crystal, space group, method, E_form [eV atom⁻¹]
LiOsGe, Pnma, r²SCAN, -0.06